DFT results

With r2SCAN+rVV10 shifted to the HSE06 gap, we obtain for C14H18BrF2NO3 in P21 a direct-transition absorption onset at α = 1 × 10⁴ cm⁻¹ of 5.41 eV, a theoretical E$_{onset}$ − E$_{g}$ of 0.11 eV, a direct-transition absorption onset at α = 10 × 10⁴ cm⁻¹ of 5.50 eV, an α$_{direct}$ at λ = 589 nm of 0.00 per μm and a maximum theoretical PV efficiency for a 0.5-micrometer-thick absorber (direct absorption only) of 0.0 %.
Calculations on gamma-barium metaphosphate with r2SCAN shifted to the HSE06 gap yield a direct-transition absorption onset at α = 1 × 10⁴ cm⁻¹ of 8.27 eV, a theoretical E$_{onset}$ − E$_{g}$ of 0.72 eV, a direct-transition absorption onset at α = 10 × 10⁴ cm⁻¹ of 9.00 eV, an α$_{direct}$ at λ = 589 nm of 0.00 per μm and a maximum theoretical PV efficiency for a 0.5-micrometer-thick absorber (direct absorption only) of 0.0 %.
With r2SCAN+U shifted to the HSE06 gap, we obtain for Ni2CoV2O8 in Cmce a direct-transition absorption onset at α = 1 × 10⁴ cm⁻¹ of 3.50 eV, a theoretical E$_{onset}$ − E$_{g}$ of 0.15 eV, a direct-transition absorption onset at α = 10 × 10⁴ cm⁻¹ of 3.70 eV, an α$_{direct}$ at λ = 589 nm of 0.00 per μm and a maximum theoretical PV efficiency for a 0.5-micrometer-thick absorber (direct absorption only) of 1.3 %.
Calculations on Pb$_{2}$(HF$_{2}$)(PF$_{6}$)F$_{2}$ in No. 2 with r2SCAN shifted to the HSE06 gap with spin–orbit coupling yield a direct-transition absorption onset at α = 1 × 10⁴ cm⁻¹ of 6.43 eV, a theoretical E$_{onset}$ − E$_{g}$ of 0.15 eV, a direct-transition absorption onset at α = 10 × 10⁴ cm⁻¹ of 6.47 eV, an α$_{direct}$ at λ = 589 nm of 0.00 per μm and a maximum theoretical PV efficiency for a 0.5-micrometer-thick absorber (direct absorption only) of 0.0 %.
With r2SCAN shifted to the HSE06 gap, we obtain for KCdAsO4 in R-3 a direct-transition absorption onset at α = 1 × 10⁴ cm⁻¹ of 5.08 eV, a theoretical E$_{onset}$ − E$_{g}$ of 0.93 eV, a direct-transition absorption onset at α = 10 × 10⁴ cm⁻¹ of 5.30 eV, an α$_{direct}$ at λ = 589 nm of 0.00 per μm and a maximum theoretical PV efficiency for a 0.5-micrometer-thick absorber (direct absorption only) of 0.0 %.
With r2SCAN+U shifted to the HSE06 gap, we obtain for Tl$_{2}$Co(SeO$_{4}$)$_{2}$·6H$_{2}$O in No. 14 a direct-transition absorption onset at α = 1 × 10⁴ cm⁻¹ of 5.26 eV, a theoretical E$_{onset}$ − E$_{g}$ of 0.53 eV, a direct-transition absorption onset at α = 10 × 10⁴ cm⁻¹ of 5.79 eV, an α$_{direct}$ at λ = 589 nm of 0.00 per μm and a maximum theoretical PV efficiency for a 0.5-micrometer-thick absorber (direct absorption only) of 0.0 %.
With r2SCAN+U shifted to the HSE06 gap, we obtain for BaCo$_{2}$(PO$_{4}$)$_{2}$ in No. 148 a direct-transition absorption onset at α = 1 × 10⁴ cm⁻¹ of 4.29 eV, a theoretical E$_{onset}$ − E$_{g}$ of 0.34 eV, a direct-transition absorption onset at α = 10 × 10⁴ cm⁻¹ of 5.68 eV, an α$_{direct}$ at λ = 589 nm of 0.00 per μm and a maximum theoretical PV efficiency for a 0.5-micrometer-thick absorber (direct absorption only) of 0.0 %.
Calculations on CsLuNiO$_{3}$ in No. 63 with r2SCAN+U shifted to the HSE06 gap yield a direct-transition absorption onset at α = 1 × 10⁴ cm⁻¹ of 3.64 eV, a theoretical E$_{onset}$ − E$_{g}$ of 0.15 eV, a direct-transition absorption onset at α = 10 × 10⁴ cm⁻¹ of 5.10 eV, an α$_{direct}$ at λ = 589 nm of 0.00 per μm and a maximum theoretical PV efficiency for a 0.5-micrometer-thick absorber (direct absorption only) of 0.7 %.
With r2SCAN shifted to the HSE06 gap, we obtain for silver indium molybdate in No. 164 a direct-transition absorption onset at α = 1 × 10⁴ cm⁻¹ of 4.78 eV, a theoretical E$_{onset}$ − E$_{g}$ of 0.08 eV, a direct-transition absorption onset at α = 10 × 10⁴ cm⁻¹ of 4.92 eV, an α$_{direct}$ at λ = 589 nm of 0.00 per μm and a maximum theoretical PV efficiency for a 0.5-micrometer-thick absorber (direct absorption only) of 0.0 %.
With r2SCAN+rVV10 shifted to the HSE06 gap, we obtain for Cu$_{5}$(NH$_{3}$)$_{4}$(CN)$_{6}$ in No. 14 a direct-transition absorption onset at α = 1 × 10⁴ cm⁻¹ of 3.42 eV, a theoretical E$_{onset}$ − E$_{g}$ of 0.40 eV, a direct-transition absorption onset at α = 10 × 10⁴ cm⁻¹ of 4.99 eV, an α$_{direct}$ at λ = 589 nm of 0.00 per μm and a maximum theoretical PV efficiency for a 0.5-micrometer-thick absorber (direct absorption only) of 1.8 %.
With r2SCAN+rVV10 shifted to the HSE06 gap, we obtain for UOCl$_{4}$ in No. 87 a direct-transition absorption onset at α = 1 × 10⁴ cm⁻¹ of 3.14 eV, a theoretical E$_{onset}$ − E$_{g}$ of 0.29 eV, a direct-transition absorption onset at α = 10 × 10⁴ cm⁻¹ of 3.40 eV, an α$_{direct}$ at λ = 589 nm of 0.00 per μm and a maximum theoretical PV efficiency for a 0.5-micrometer-thick absorber (direct absorption only) of 2.3 %.
Calculations on Na$_{3}$MgCo$_{2}$O$_{6}$ in No. 5 with r2SCAN+U shifted to the HSE06 gap yield a direct-transition absorption onset at α = 1 × 10⁴ cm⁻¹ of 3.01 eV, a theoretical E$_{onset}$ − E$_{g}$ of 0.08 eV, a direct-transition absorption onset at α = 10 × 10⁴ cm⁻¹ of 3.16 eV, an α$_{direct}$ at λ = 589 nm of 0.00 per μm and a maximum theoretical PV efficiency for a 0.5-micrometer-thick absorber (direct absorption only) of 4.5 %.
With r2SCAN+U shifted to the HSE06 gap, we obtain for Na$_{2}$LiCrCl$_{6}$ in No. 146 a direct-transition absorption onset at α = 1 × 10⁴ cm⁻¹ of 4.18 eV, a theoretical E$_{onset}$ − E$_{g}$ of 0.18 eV, a direct-transition absorption onset at α = 10 × 10⁴ cm⁻¹ of 4.38 eV, an α$_{direct}$ at λ = 589 nm of 0.00 per μm and a maximum theoretical PV efficiency for a 0.5-micrometer-thick absorber (direct absorption only) of 0.0 %.
With r2SCAN shifted to the HSE06 gap, we obtain for NaMgAl(SO4)3 in R3c a direct-transition absorption onset at α = 1 × 10⁴ cm⁻¹ of 8.78 eV, a theoretical E$_{onset}$ − E$_{g}$ of 1.31 eV, a direct-transition absorption onset at α = 10 × 10⁴ cm⁻¹ of 9.69 eV, an α$_{direct}$ at λ = 589 nm of 0.00 per μm and a maximum theoretical PV efficiency for a 0.5-micrometer-thick absorber (direct absorption only) of 0.0 %.
With r2SCAN shifted to the HSE06 gap, we obtain for Na$_{3}$Nd$_{2}$YS$_{6}$ in No. 12 (remark: 4f levels left out) a direct-transition absorption onset at α = 1 × 10⁴ cm⁻¹ of 3.79 eV, a theoretical E$_{onset}$ − E$_{g}$ of 0.65 eV, a direct-transition absorption onset at α = 10 × 10⁴ cm⁻¹ of 3.85 eV, an α$_{direct}$ at λ = 589 nm of 0.00 per μm and a maximum theoretical PV efficiency for a 0.5-micrometer-thick absorber (direct absorption only) of 0.4 %.
With r2SCAN shifted to the HSE06 gap, we obtain for AgAuF4 in I4/mcm a direct-transition absorption onset at α = 1 × 10⁴ cm⁻¹ of 2.85 eV, a theoretical E$_{onset}$ − E$_{g}$ of 0.18 eV, a direct-transition absorption onset at α = 10 × 10⁴ cm⁻¹ of 3.02 eV, an α$_{direct}$ at λ = 589 nm of 0.00 per μm and a maximum theoretical PV efficiency for a 0.5-micrometer-thick absorber (direct absorption only) of 6.2 %.
Calculations on GeAs$_{2}$O$_{4}$ in No. 14 with r2SCAN shifted to the HSE06 gap yield a direct-transition absorption onset at α = 1 × 10⁴ cm⁻¹ of 4.25 eV, a theoretical E$_{onset}$ − E$_{g}$ of 0.27 eV, a direct-transition absorption onset at α = 10 × 10⁴ cm⁻¹ of 4.63 eV, an α$_{direct}$ at λ = 589 nm of 0.00 per μm and a maximum theoretical PV efficiency for a 0.5-micrometer-thick absorber (direct absorption only) of 0.0 %.
Calculations on Li7OsO6 in P1 with r2SCAN shifted to the HSE06 gap yield a direct-transition absorption onset at α = 1 × 10⁴ cm⁻¹ of 2.90 eV, a theoretical E$_{onset}$ − E$_{g}$ of 0.07 eV, a direct-transition absorption onset at α = 10 × 10⁴ cm⁻¹ of 3.11 eV, an α$_{direct}$ at λ = 589 nm of 0.00 per μm and a maximum theoretical PV efficiency for a 0.5-micrometer-thick absorber (direct absorption only) of 5.0 %.
With r2SCAN shifted to the HSE06 gap, we obtain for ScAsO4·H2O in P-1 a direct-transition absorption onset at α = 1 × 10⁴ cm⁻¹ of 6.72 eV, a theoretical E$_{onset}$ − E$_{g}$ of 0.21 eV, a direct-transition absorption onset at α = 10 × 10⁴ cm⁻¹ of 6.99 eV, an α$_{direct}$ at λ = 589 nm of 0.00 per μm and a maximum theoretical PV efficiency for a 0.5-micrometer-thick absorber (direct absorption only) of 0.0 %.
Calculations on NiSe2O5 in C2/c with r2SCAN+U shifted to the HSE06 gap yield a direct-transition absorption onset at α = 1 × 10⁴ cm⁻¹ of 4.68 eV, a theoretical E$_{onset}$ − E$_{g}$ of 0.18 eV, a direct-transition absorption onset at α = 10 × 10⁴ cm⁻¹ of 4.85 eV, an α$_{direct}$ at λ = 589 nm of 0.00 per μm and a maximum theoretical PV efficiency for a 0.5-micrometer-thick absorber (direct absorption only) of 0.0 %.
With r2SCAN+rVV10 shifted to the HSE06 gap, we obtain for Rb$_{4}$Ga$_{2}$S$_{5}$ in No. 2 a direct-transition absorption onset at α = 1 × 10⁴ cm⁻¹ of 4.02 eV, a theoretical E$_{onset}$ − E$_{g}$ of 0.24 eV, a direct-transition absorption onset at α = 10 × 10⁴ cm⁻¹ of 4.47 eV, an α$_{direct}$ at λ = 589 nm of 0.00 per μm and a maximum theoretical PV efficiency for a 0.5-micrometer-thick absorber (direct absorption only) of 0.1 %.
Calculations on NaBiCrMoO$_{8}$ in No. 82 with r2SCAN shifted to the HSE06 gap yield a direct-transition absorption onset at α = 1 × 10⁴ cm⁻¹ of 3.15 eV, a theoretical E$_{onset}$ − E$_{g}$ of 0.15 eV, a direct-transition absorption onset at α = 10 × 10⁴ cm⁻¹ of 3.18 eV, an α$_{direct}$ at λ = 589 nm of 0.00 per μm and a maximum theoretical PV efficiency for a 0.5-micrometer-thick absorber (direct absorption only) of 2.9 %.
With r2SCAN+rVV10 shifted to the HSE06 gap, we obtain for C2H5N3NaO4PS in P-1 a direct-transition absorption onset at α = 1 × 10⁴ cm⁻¹ of 5.07 eV, a theoretical E$_{onset}$ − E$_{g}$ of 0.13 eV, a direct-transition absorption onset at α = 10 × 10⁴ cm⁻¹ of 6.13 eV, an α$_{direct}$ at λ = 589 nm of 0.00 per μm and a maximum theoretical PV efficiency for a 0.5-micrometer-thick absorber (direct absorption only) of 0.0 %.
Calculations on Rb2CdI2Cl2 in I4/mmm with r2SCAN shifted to the HSE06 gap with spin–orbit coupling yield a direct-transition absorption onset at α = 1 × 10⁴ cm⁻¹ of 3.33 eV, a theoretical E$_{onset}$ − E$_{g}$ of 0.23 eV, a direct-transition absorption onset at α = 10 × 10⁴ cm⁻¹ of 4.50 eV, an α$_{direct}$ at λ = 589 nm of 0.00 per μm and a maximum theoretical PV efficiency for a 0.5-micrometer-thick absorber (direct absorption only) of 2.2 %.